First-principles data

PBEsol predicts that HfGeSi2O8 (space group I-4m2) (on the lattice of HfSnSi2O8) has an average nearest-neighbour interatomic distance of 1.726 Å and a mean distance d_avg of the 8 nearest atoms from the Ge site of 2.155 Å.

r2SCAN gives rhombohedral ordered Mg0.5Zn0.5O (space group R3m) (biaxially strained by +2% in the (0001) plane) a theoretical band gap of 2.06 eV. Experiment gives Mg0.5Zn0.5O (alloy) a band gap of 4.5 eV (film, metastable solid solution).

PET-OMat-S+D3(BJ) (machine-learned potential) gives monoclinic MoW2S3Se3 (space group Cm) (biaxially strained by -0.8% in the (001) plane) an E_strain of 1.095 meV/atom and a mean biaxial stress (tension positive) of -1.174 GPa.

PW91 gives a sheet of H2MnO2 (-1% biaxial strain in its plane) a lowest zone-centre optic mode frequency (negative when imaginary) of 232.5 cm^-1.

rev-vdW-DF2 gives Ti2S3Se (space group P3m1) (-1.5% biaxial strain in the (0001) plane) a V/N of 19.0 Å3/atom.

PET-OMat-S (machine-learned potential) gives tetragonal Nb2Ta2C3 (space group I4/mmm) a C44 of 121.7 GPa, a Poisson's ratio from the Hill-averaged bulk and shear moduli of 0.270, a longitudinal acoustic velocity (polycrystalline average) of 6.478 km/s, an aggregate shear-wave velocity VS of 3.636 km/s and a Debye temperature from elastic constants of 516.7 K.

optB88-vdW gives SnSi7 (space group P3m1) a density of states within about 0.2 eV of the Fermi energy of 0.087 states/eV per atom.

r2SCAN gives cubic TiBiO3 (space group Pm-3m) (pressurized to 2 GPa) an a of 3.930 Å, a density ρ of 8.343 g/cm³, an average nearest-neighbour interatomic distance of 2.128 Å, a shortest Bi–X distance (X in the first shell) of 2.779 Å, a maximum distance from Bi to its first-shell neighbors of 2.779 Å and a ΔV/V0 of -1.003 %.